Formula	System	Functional	Remark	Energy of mixing from TaS2 and NbS2 as such sheets [meV/atom]
ordered Ta<sub>0.75</sub>Nb<sub>0.25</sub>S<sub>2</sub>	ultrathin sheet	SevenNet-l3i5 (machine-learned potential)	doubtful: the cell and its end members may not have kept one structure	-2.048